According to LAK on r2SCAN geometries, an O atom (bonded to 1 In and 3 Zn; 3.72 Å from the defect) at an O vacancy (charge +2; the missing O was bonded to 1 In and 3 Zn; nearest metals Zn at 2.1 Å, Zn at 2.3 Å, In at 2.6 Å, Zn at 2.9 Å and Zn at 2.9 Å) in indium zinc oxide (amorphous, 1 In per 2 Zn) (remark: such values missed their lab check; a learned potential made the glass; the sign means little, as η is near 1) has a C_Q (e²qQ/h) of ¹⁷O of 2.10 MHz. According to TASK on r2SCAN+rVV10 geometries, a ferroelectric o-phase (Pca21) Hf0.5Zr0.5O2 (001) layer between two grounded Rh (111) contacts (8-cation-layer film, cation-ordered, fcc Rh electrodes strained to the film's lattice, monodomain, sharp interfaces, polarization referenced to the cubic fluorite phase) (remark: not checked against measurements; the electrode is strained by up to 5.4%) has an electric field across the film thickness (negative when opposing the polarisation) of 3.5 MV/cm. According to RPBE//r2SCAN+rVV10, the ligand transfer F* + BCl3 → Cl* + BFCl2, which hands Cl to a top Sc atom (originally bonded to 5 F; already with 2 Cl in place of as many F) on ScF3(100) at its fivefold site (1.62 nm² surface cell) (remark: not checked against measurements) has an adsorption energy before reaction (negative if bound) of -0.14 eV. According to transition-state theory with Eckart tunneling on ωB97M-V//ωB97X-D3(BJ), the gas-phase abstraction Co(EtCp)2 + H → Co(cyclo[C(CHCH3)CHCHCHCH])(EtCp) + H2 (remark: not checked against measurements) has a log10 k at 100 °C (high-pressure limit, k in cm³ molecule⁻¹ s⁻¹) of -12.8, a log10 k at 200 °C (high-pressure limit, k in cm³ molecule⁻¹ s⁻¹) of -12.4, a log10 k at 300 °C (high-pressure limit, k in cm³ molecule⁻¹ s⁻¹) of -12.1 and a log10 k at 400 °C (high-pressure limit, k in cm³ molecule⁻¹ s⁻¹) of -11.8. At the ωB97X-D3(BJ) level, the gas-phase silylation Ti(CH3)2Cp2 + SiH4 → Ti(SiH3)(CH3)2Cp + CpH shows a Ti-Si distance (new bond, first product) of 2.56 Å, a MBO of the newly formed Ti–Si bond in product 1 of 0.89, a first product's Hirshfeld charge on titanium of 0.36 e, a H-C distance (new bond, second product) of 1.11 Å and a MBO of the newly formed H–C bond in product 2 of 0.92. According to r2SCAN molecular dynamics, the recoil ejection of B from the surface of free monolayer of h-BN (kick 50° from the outward normal at a random open azimuth to the B atom, which has 3 B-N bonds to the surface and is outermost, 4.06 nm² cell at 0 K, one trajectory after a recoil of 20.46 eV) has an instantaneous restoring force experienced by B at time 82.53 fs of 0.16 eV/Å. At the r2SCAN+rVV10 on rescaled rev-vdW-DF2 geometries level, near-surface F out-diffusion in W(110) (1.8 × 10¹⁴ F atoms/cm², migration from the most favorable site 2.15–4.3 Å deep to the most favorable one no deeper than 2.15 Å) (remark: not checked against measurements; not the effective barrier, as the route passes a lower minimum that would trap the atom) shows a transition-state energy relative to the initial state, excluding zero-point energy of 1.04 eV. According to transition-state theory with Eckart tunneling on PW6B95-D3(BJ)//ωB97X-D3(BJ), the gas-phase protolysis NbH3Cp2 + HI → NbH3CpI + CpH (remark: the same calculation in ωB97M-V missed its lab check on rates; one step's saddle wasn't found in DFT) has a log10 k at 100 °C (high-pressure limit, k in cm³ molecule⁻¹ s⁻¹) of -31.7, a log10 k at 200 °C (high-pressure limit, k in cm³ molecule⁻¹ s⁻¹) of -27.7, a log10 k at 300 °C (high-pressure limit, k in cm³ molecule⁻¹ s⁻¹) of -25.1 and a log10 k at 400 °C (high-pressure limit, k in cm³ molecule⁻¹ s⁻¹) of -23.3. At the HSE level, substitutional Ir on the Ga site in cubic GaP (net magnetization 0 μB (q = 0), 1 μB (q = -1), metastable geometry for q = -1) (remark: the spin is unsure) shows a (0/-) level relative to the valence band maximum of 1.25 eV and a (0/-) level's depth below the conduction band minimum of 1.01 eV. According to ωB97M-V//ωB97X-D3(BJ), an intermediate of the gas-phase ligand exchange Rh(EtCp)(cod) + AlCl3 → Rh(cod)Cl + Al(EtCp)Cl2 (singlet, with both the old and the new bonds; cod: 1,5-cyclooctadiene) (remark: not checked against measurements) has an enthalpy relative to the separated reactants at 298 K of -47.5 kJ/mol. At the r²SCAN level, polar o-Hf0.25Zr0.75O2 with 6.25% of the cations replaced by Mg and 3.12% of the O sites left vacant as compensation (zero pressure, single Zr23Hf7Mg2O62 SQS realization, uniform (no nucleation or domain walls) switching through the tetragonal phase) (remark: not checked against measurements) shows an energy barrier for polarization reversal of 30.5 meV per formula unit, an end-point energy difference of the switching path (final minus initial) at fixed dopant arrangement of 5.0 meV per formula unit and a ferroelectric polarization Ps along c, half of the total reversal 2P_s of 43.9 μC/cm2. At the harmonic transition-state theory on optB88-vdW//rev-vdW-DF2 level, the dissociation of adsorbed N2O to adsorbed NO and N on Mo(110) with 2.3 preadsorbed acetylacetonate ligands per nm² (1.75 nm² cell, acac: acetylacetonate) (remark: the same calculation in rev-vdW-DF2 missed its lab check on clean surfaces' barriers; the layer has a lower arrangement that the search missed; the barrier may be too high, as the path starts above the reactants' lowest state; the layer rearranges into a higher form than its reference, and a lower one may exist) shows a log₁₀(k_−1/s⁻¹), reverse step, per site with θ = 1 for each reacting adsorbate, T = 300 °C of -10.5 and a log10 of the unblocked reaction probability per gas-surface encounter at 300 °C (no blocking by the layer) of 0.0. According to HSE06 on r2SCAN geometries, an In atom (bonded to 6 O; to 7 O without the defect; 3.74 Å from the defect) at an O vacancy with one H 2.3 Å away (charge -1; as H on metal; the missing O was bonded to 1 In and 2 Zn; the metals nearest to the vacant site are Zn at 1.5 Å, Zn at 1.6 Å, In at 1.8 Å, In at 3.0 Å and In at 3.7 Å) in indium zinc oxide (amorphous, 5 In per 1 Zn) (remark: such values missed their lab check, which had only other elements; a learned potential made the glass; it may ionize in a larger cell; metals trap two of the electrons, and in HSE06 such forms are almost never as stable as charge +1) has a ¹¹⁵In NMR quadrupolar coupling parameter C_Q of 242 MHz. According to r2SCAN+rVV10//rev-vdW-DF2, the reaction Ni(acac)2* → Ni(acac)* + acac* on Al/Ni-terminated NiAl(110) precovered with 3.0 C2H5 per nm² (1.64 nm² cell, acac: acetylacetonate) (remark: the same calculation in rev-vdW-DF2 missed its lab check on clean surfaces' barriers; the path may rise further; only an estimate, as no saddle converged) has an activation energy from the adsorbed reactant of 0.62 eV and an apparent activation barrier, referenced to the gas-phase reactant of -1.68 eV. At the HSE level, Zn on Ga's site next to interstitial H in β-Ga2O3 in C2/m (in its lowest form at each charge) (remark: not checked against measurements) shows a (+/0) level relative to the valence band maximum of 0.67 eV, a pressure coefficient of the energy separation from the VBM up to the (+1/0) level of -11 meV/GPa and a pressure coefficient of EC − ε(+1/0) of 57 meV/GPa. At the HSE level, Al on Ge's site in α-quartz GeO2 in P3121 (charge 0, spin 1/2, about C1 symmetry, nucleus: Al with 4 O at 1.70 to 1.87 Å, part of the defect, 1.87 Å from the atom with the most spin) (remark: HSE06, which gave the structure, may spread the hole too far) shows a quadrupole coupling constant CQ(²⁷Al) of 15.5 MHz, an EFG asymmetry parameter η of 0.34, an atomic spin population (Voronoi partitioning) of -0.012 electrons, a l = 0 projected spin population in the atom's PAW sphere of -0.003 electrons, a p-orbital spin population in the atom's PAW sphere of -0.007 electrons and a d-orbital spin population in the atom's PAW sphere of -0.003 electrons. At the HISS level, substitutional Os on the Cd site in zinc-blende CdTe (spin state with total moment 1 μB for defect charge +1 and 2 μB for defect charge 0) (remark: the spin is unsure; such barriers missed their lab check, and real ones can be far lower) shows a Marcus barrier for conduction-band electron capture by the +1 charge state of 0.38 eV and a Marcus barrier for valence-band hole capture by the 0 charge state of 0.31 eV. At the r2SCAN with HSE06 band edges level, Ni on Ge's site in GeSi3 in P-4m2 (an ordered alloy) (remark: this method missed its lab check) shows a maximum stable charge state of 1 e. According to rev-vdW-DF2, H* on F-precovered, Al/Rh-terminated RhAl(110) (11.9 F/nm²) (surface cell area 1.01 nm²) (remark: the surface itself rearranges; an adsorbed state may be short-lived; the layer has a lower arrangement that the search missed; may include a further rebuilding of the surface) has a d(H_ads–Rh_surf), shortest of 1.81 Å. According to HSE06 ΔSCF on r2SCAN+rVV10 geometries, a surface O atom (bonded to H and 2 La, and to Al of the adsorbate; 0.2 Å above the adsorbate-free surface's top heavy atom) beside the adsorbed product of the step O-H* + AlMe3 → O-AlMe2* + CH4 on hydroxylated (0001) slab of hexagonal La2O3 (OH coverage: 10.0 nm⁻²) (at a coverage of 0.83/nm²) (remark: its lab check passed, but had no case like this; one of several forms of this termination; the surface is metastable, as it has a lower form; the product may have lower forms; a little less sure, as it converged slowly) has an O 1s binding energy (referenced to the vacuum level of the adsorbate-free surface, calibrated to one measured line) of 535.42 eV. At the transition-state theory on RPBE with r2SCAN+rVV10's prefactor level, a single manganese adatom on gold (111) subjected to 3% in-plane biaxial compression (remark: not checked against measurements; the adatom is metastable, as it's lower once it enters or rearranges the surface; only a scale, as the barrier is under 3 kT) shows a single-path hopping rate in the most favorable direction at 25 °C of 1e+12 s⁻¹, a single-path hopping rate in the most favorable direction at 100 °C of 1.2e+12 s⁻¹, a single-path hopping rate in the most favorable direction at 250 °C of 1.5e+12 s⁻¹ and a single-path hopping rate in the most favorable direction at 400 °C of 1.6e+12 s⁻¹. According to r²SCAN, a complex of a H interstitial defect and substitutional Si on the Al site in B3 AlAs (charge 0, C3v symmetry, local vibrational mode: the 2nd highest of 2, a bend or wag of H across its bond to Si, 2-fold degenerate) has a fraction of the mode's kinetic energy localized on the defect's H atom of 0.98. According to GGA-PBEsol, polar o-Hf0.5Zr0.5O2 with 6.25% of the cations replaced by Er and 1.56% of the O sites left vacant as compensation (in-plane lattice fixed to the polar phase's (111) plane at -2% biaxial strain, most stable orientation of this phase, one Hf15Zr15Er2O63 special quasirandom structure) (remark: not checked against measurements) has a shortest cell edge in the pseudocubic setting of 5.026 Å, an intermediate pseudocubic lattice parameter of 5.055 Å and a pseudocubic long-axis length of 5.202 Å. At the DFT-LDA level, substoichiometric polar Pca2_1 Hf0.5Zr0.5O2 with uncompensated oxygen vacancies occupying 3.12% of the O sublattice (biaxially strained (-2%) (001) film, single Hf16Zr16O62 SQS, coherent polarization reversal by exchange of the polar and nonpolar spacer layers) (remark: the same calculation in r2SCAN+rVV10 missed its lab check; real films switch at far lower fields) shows an intrinsic coercive field from the maximum slope of the switching path, forward of 14.2 MV/cm and an intrinsic coercive field from the maximum slope of the switching path, backward of 11.1 MV/cm. At the LDA on r2SCAN+rVV10 geometries level, ferroelectric orthorhombic (Pca2_1) ZrO2(001) sandwiched between short-circuited Si-terminated CoSi2(001) electrodes (8 cation layers, fluorite (C1) CoSi2 pseudomorphic to the film, single ferroelectric domain, abrupt junctions, P relative to centrosymmetric cubic fluorite) (remark: not checked against measurements) shows an electric field across the film thickness (negative when opposing the polarisation) of 0.4 MV/cm. At the HSE level, near-interface Zn_Hf in an a-HfO2/a-InGaZn4O7 stack (a-HfO2 side, 2.5 Å from interface 1, site with 7 O nearest neighbors) (remark: one site in one model; a metastable level; this method missed its lab check; includes rebonding) shows an energy of the vertical -1 → -2 charge transition level measured from the valence band edge of amorphous InGaZn4O7 of 3.25 eV, a lattice relaxation energy following the vertical -1 → -2 transition of 1.73 eV, an energy of the vertical -2 → -1 charge transition level measured from the valence band edge of amorphous InGaZn4O7 of 0.34 eV, a lattice relaxation energy following the vertical -2 → -1 transition of 1.18 eV and a mass-weighted distortion ΔQ (-1/-2) of 16.0 amu^½ Å. At the PBEsol on HSE06 geometries level, a complex of a vacancy on the O sublattice and substitutional Al on the Y site in cubic Y2O3 (charge state -1, total spin 1/2, Y site with CN = 6 (avg. Y–O 2.28 Å), point group ≈ C1) shows a spin population summed over all Al atoms of 0.12 electrons, a spin population summed over all O atoms of 0.28 electrons and a spin population summed over all Y atoms of 0.60 electrons. According to r2SCAN+rVV10, the reaction Si-N + HCl → Si-Cl + H-N of one molecule with one Si-N bond in a-Si4O5N2 (saddle point for a typical Si–N bond (1.73 Å), Si coordinated by 2 O and 2 N, leaving N coordinated by 3 Si, angles to the bond 107° and 129°) (remark: a learned potential made the glass; the attacked bond doesn't fully break) has a wavenumber of the imaginary mode with the remaining glass immobilised of 346 cm⁻¹, a separation between the Si under attack and the departing N of 1.82 Å, a separation between the Si under attack and the incoming molecule's Cl of 2.75 Å, a distance of the transferred hydrogen atom from the molecule's chlorine atom of 1.76 Å and a r(leaving N···transferred H) of 1.17 Å. According to LAK on r2SCAN geometries, a Ga atom (bonded to 5 O; 3.98 Å from the defect) at an O vacancy (charge +2; the missing O was bonded to 3 In; nearest metals In at 2.7 Å, In at 2.7 Å, Ga at 2.8 Å, In at 2.9 Å and In at 3.2 Å) in amorphous In-Ga oxide (In:Ga = 1:1) (remark: such values missed their lab check; a learned potential made the glass) has a ⁷¹Ga QCC (C_Q) of -18.2 MHz. At the ωB97M-V/SMD//B3LYP-D4 level, Ta–O bond cleavage in TaO(OH)2-OTaO(OH)2 (a cluster model of Ta2O5) by OH⁻ in aqueous solution (1 extra explicit H2O, 1 M etchant, hydrolysis) (remark: this method missed its lab check; the metal has fewer neighbors than in many solids, so may react far more easily than its film; the metal may hold too few waters; with so few waters the barrier may be far off; ωB97M-V's barriers on metals are below measured ones; forms with a further bridge, which can be much lower, were left out) shows a Gibbs free energy barrier at 25 °C (largest rise from the reactants or any preceding minimum) of 48.2 kJ/mol and a log10 of the pseudo-first-order Eyring rate constant per bond in s⁻¹ at 25 °C and 1 mol/L etchant of 4.3. According to CCSD(T)//ωB97X-D3(BJ), the oxidative addition reaction Pt(CH3)2(CO) + H2O → PtH(CH3)2(OH)(CO) in the gas phase (remark: the same calculation in ωB97M-V missed its lab check on activation energies; its basis overbinds saddles with such heavy atoms, so the barrier is probably too low) has an enthalpic barrier at 298 K from infinitely separated reactants along the singlet reaction path of 98.2 kJ/mol. According to rev-vdW-DF2, HCl* decomposition into Cl* and H* on the Si-terminated (111) surface of NiSi2 precovered with 15.6 Ni atoms per nm² (surface cell area 1.15 nm²) (remark: this method missed its lab check on clean surfaces' barriers; it binds differently on the clean surface) has a transition-state energy relative to that on the clean surface, both referenced to the gas phase of -0.40 eV.